Simulation summary

r2SCAN meta-GGA predicts that Ni₂MnAl in No. 225 has a magnetization M of 1.2 μ_B/atom. r2SCAN meta-GGA gives Ti₇TaN₈ in No. 225 a volume per atom of 10 Å³ per atom. r2SCAN meta-GGA gives Ni4ZnGa3 in Cmmm a density of 8.93 g/cm3, an E_hull (compound itself excluded from the hull) of 20 meV per atom, an atomisation energy per atom of 3.93 eV per atom and an electronic density of states at the Fermi level N(EF) of 0.46 per eV per atom. DD-RSH-CAM with spin-orbit coupling gives Cu₂Al₂TeS₃ in No. 5 a calculated band gap Eg of 2.9 eV. r2SCAN meta-GGA gives Y₃GaO₆ in No. 36 an E_f of -3.5 eV per atom. r2SCAN meta-GGA predicts that Hf₃GaC₂ in No. 194 has a shear elastic modulus of 125 GPa and a Young modulus of 301 GPa. r2SCAN meta-GGA gives Ba₃V₆O₁₇(O₂) in No. 1 a volume per atom of 15 Å³ per atom. r²SCANh predicts that Ag₁₅CuB₁₆O₃₂ in No. 1 has a calculated band gap with SOC of 2.39 eV, a density of 4.32 g/cm3 and an E_hull (compound itself excluded from the hull) of 79 meV per atom.